First-principles data

Formula  Theory  Result
In0.1875Ga0.8125As0.625Sb0.375/In0.0625Al0.5625Ga0.375As0.375Sb0.625, (001) orientation, at the in-plane lattice constant of InP  HSE06 + spin-orbit coupling  CBM of In0.0625Al0.5625Ga0.375As0.375Sb0.625 relative to In0.1875Ga0.8125As0.625Sb0.375 0.729 eV; VBM of In0.1875Ga0.8125As0.625Sb0.375 relative to In0.0625Al0.5625Ga0.375As0.375Sb0.625 0.0619 eV; calculated band gap of In0.1875Ga0.8125As0.625Sb0.375 0.552 eV; calculated band gap of In0.0625Al0.5625Ga0.375As0.375Sb0.625 1.34 eV
β-Al0.25In0.5Ga1.25O3/β-AlGa0.75In0.25O3, (−201) orientation, at the in-plane lattice constant of β-Al0.25In0.25Ga1.5O3  a dielectric-dependent hybrid + spin-orbit coupling  CBM of β-AlGa0.75In0.25O3 relative to β-Al0.25In0.5Ga1.25O3 0.613 eV; calculated band gap of β-Al0.25In0.5Ga1.25O3 4.65 eV; calculated band gap of β-AlGa0.75In0.25O3 5.64 eV
Ga0.875In0.125As/Ga0.625Al0.375As, (001) orientation, at the in-plane lattice constant of Ga0.875In0.125As  HSE06 + spin-orbit coupling  CBM of Ga0.625Al0.375As relative to Ga0.875In0.125As 0.437 eV; VBM of Ga0.875In0.125As relative to Ga0.625Al0.375As 0.201 eV; calculated band gap of Ga0.875In0.125As 1.05 eV; calculated band gap of Ga0.625Al0.375As 1.69 eV
Ga0.0625In0.9375As/AlSb0.125As0.875, (001) orientation, at the in-plane lattice constant of In0.625Al0.375As  HSE06 + spin-orbit coupling  CBM of AlSb0.125As0.875 relative to Ga0.0625In0.9375As 0.841 eV; VBM of Ga0.0625In0.9375As relative to AlSb0.125As0.875 0.290 eV; calculated band gap of Ga0.0625In0.9375As 0.341 eV; calculated band gap of AlSb0.125As0.875 1.47 eV